DFT results

| Crystal | Symmetry | Theory | Remark | Result |
|---|---|---|---|---|
| LaAg2Ga | Amm2 | r2SCAN | - | plasma energy 3.06 eV; √⟨v_F²⟩ 3.95 ×10⁵ m/s; product of electrical resistivity ρ and carrier mean free path λ 22.3 ×10⁻¹⁶ Ω m²; ħω_p,min 2.71 eV; plasma frequency along the direction where it is highest 3.29 eV; resistivity scaling figure of merit ρλ for the best axis 19.6 ×10⁻¹⁶ Ω m² |
| Na₂GeO₃ (sodium germanate) | Cmc2₁, orthorhombic | GW (G₀W₀@r²SCAN) | - | theoretical smallest direct gap 6.58 eV; Z factor at the valence band edge 0.78; Z(CBM) 0.86; theoretical band gap in the presence of spin-orbit coupling 6.33 eV; theoretical smallest same-k valence-to-conduction gap with SOC 6.58 eV |
| Ni₂TiZr | R-3m, rhombohedral | r2SCAN | - | interband part of Im ε(ω) at a photon energy of 0.5 eV 73; interband part of Im ε(ω) at a photon energy of 0.75 eV 54; interband part of Im ε(ω) at a photon energy of 1 eV 30; interband part of Im ε(ω) at a photon energy of 1.25 eV 34; interband part of Im ε(ω) at a photon energy of 1.5 eV 28; interband part of Im ε(ω) at a photon energy of 2 eV 23 |
| FeTa3S6 | P6322 | r2SCAN | - | number of electrons in occupied 3d states per Fe atom 6.4; centre of gravity of the occupied Fe 3d states with respect to the Fermi energy -2.98 eV; number of electrons in occupied 5d states per Ta atom 4.0; number of electrons in occupied 3p states per S atom 4.5; centre of gravity of the occupied S 3p states with respect to the Fermi energy -4.14 eV |
| CaEuTe2 | R-3m | r²SCAN+rVV10 | - | mean atomic volume 33.3 A^3/atom |
| HgC₄N₂H₄Cl₂ | C2/m, monoclinic | r²SCAN+rVV10 | - | Vzz at the H nucleus 2.65 ×10²¹ V/m²; asymmetry parameter of the electric field gradient at H 0.06; magnitude of e²qQ/h at the H site 0.183 MHz; highest NQR transition frequency for H 0.140 MHz; Vzz at the Cl nucleus -8.16 ×10²¹ V/m²; asymmetry parameter of the electric field gradient at Cl 0.12 |
| PmPr₂Rb₃S₆ | C2/m, monoclinic | HSE06 | 4f levels left out | theoretical smallest direct gap 3.42 eV |
| Ni₂CuRb₃F₉ | C2/m, monoclinic | HSE06 | - | largest absolute integrated magnetization in any Ni atomic sphere 1.74 μ_B; largest absolute integrated magnetization in any Cu atomic sphere 0.82 μ_B |
| YCa₂SbO₆ | R-3, rhombohedral | r2SCAN | - | me* 0.47 m_0 |
| Sc5HfP6 | C2/m | r2SCAN | - | Vzz at the Hf nucleus 0.22 ×10²¹ V/m²; asymmetry parameter of the electric field gradient at Hf 0.99; magnitude of e²qQ/h at the Hf site 17.9 MHz; highest NQR transition frequency for Hf 3.44 MHz |
| Rb5Zr4F21 | P21 | HSE06 | - | theoretical bandgap energy 8.23 eV |
| Pd3Bi2Se2 | C2/m | r2SCAN | - | N(EF) with SOC 0.32 per eV per atom |
| C8H10FN3O5 | P21 | r²SCAN+rVV10 | - | electron effective mass along [100] 2.6 m_0; electron effective mass perpendicular to the ab plane 49 m_0 |
| Cu2Ge3O8 | C2/m | r²SCAN+U | - | number of electrons in occupied 2p states per O atom 5.0; oxygen 2p band centre (filled states only, valence band top at zero) -3.12 eV |
| C₁₂H₁₂N₂O₂S₂ | P-1, triclinic | r²SCAN+rVV10 | - | number of electrons in occupied 2p states per C atom 2.7; carbon 2p band centre (filled states only, valence band top at zero) -5.35 eV; number of electrons in occupied 1s states per H atom 0.7; hydrogen 1s band centre (filled states only, valence band top at zero) -5.79 eV; number of electrons in occupied 2p states per O atom 4.5; oxygen 2p band centre (filled states only, valence band top at zero) -3.88 eV |
| In₃AuPd₂Y₃ | P-62m, hexagonal | r2SCAN | - | volume-specific absorption cross-section σ_abs/V of a small sphere in H₂O (400–700 nm) 16 μm²/μm³; volume-specific absorption cross-section σ_abs/V of a small sphere in H₂O (700–1350 nm) 4.7 μm²/μm³ |
| NbCoP | P21/m | r2SCAN | - | net magnetization 0.00 μB per atom |
| V3MnAl2 | P4mm | r2SCAN | - | volume-specific absorption cross-section σ_abs/V of a small sphere in H₂O (400–700 nm) 9.8 μm²/μm³; volume-specific absorption cross-section σ_abs/V of a small sphere in H₂O (700–1350 nm) 2.9 μm²/μm³ |
| NiCeGe₂ | Cmcm, orthorhombic | r2SCAN | - | number of electrons in occupied 5d states per Ce atom 2.3; centre of gravity of the occupied Ce 5d states with respect to the Fermi energy -2.79 eV; number of electrons in occupied 4f states per Ce atom 1.1; centre of gravity of the occupied Ce 4f states with respect to the Fermi energy -0.45 eV; number of electrons in occupied 3d states per Ni atom 8.9; centre of gravity of the occupied Ni 3d states with respect to the Fermi energy -2.28 eV |
| K₂W₂O₇ (potassium ditungstate) | P2₁/c, monoclinic | r²SCAN shifted to the HSE06 gap | - | refractive index nb at 589 nm 2.00; 589 nm refractive index along an indicatrix axis inclined at 12° to a 2.06; refractive index at 589 nm at 11° to the c axis 2.12 |
| Ag₃F₂ | I4/mmm, tetragonal | r2SCAN | - | ρλ product along the least favorable axis 152 ×10⁻¹⁶ Ω m² |
| Al₅Rh₂ | P6₃/mmc, hexagonal | r2SCAN | - | Rh–Al nearest-neighbor distance 2.44 Å |
| C₁₂H₈CdN₈S₂ | P-1, triclinic | r²SCAN+rVV10 | - | hole density-of-states effective mass 3.3 m_0; valence band effective density of states Nv at room temperature 1.5e+20 cm⁻³; splitting of the top two valence bands 0.19 eV |
| V₄SnTe₈ | F-43m, cubic | r²SCAN+rVV10 | - | V–Te nearest-neighbor distance 2.69 Å; Sn–Te nearest-neighbor distance 2.77 Å |